Q: What does DD-r2SCAN give for interstitial C next to interstitial O in 4H-SiC [P63mc] (in its lowest form at each charge) (remark: not checked against measurements)?
A: The relaxation volume (charge +1, Fermi level at the valence band top) is 18.4 Å³, the relaxation volume (charge +1, Fermi level at the conduction band bottom) is 18.9 Å³, the slope of the formation energy with tensile biaxial strain in the (001) plane (charge +1, Fermi level at the valence band top) is -290 meV/%, the slope of the formation energy with tensile strain under uniaxial stress along [100] (charge +1, Fermi level at the valence band top, minimum over orientations) is -164 meV/% and the slope of the formation energy with tensile strain under uniaxial stress along [100] (charge +1, Fermi level at the valence band top, maximum over orientations) is -19 meV/%.

Task: estimate the r2SCAN result for the W_Hf defect in monoclinic HfO2 [#14] (most stable geometry for each charge state) (remark: not checked against measurements).
Answer: relaxation volume (charge +1, Fermi level at the valence band top) -4.6 Å³ and relaxation volume (charge +1, Fermi level at the conduction band bottom) -3.7 Å³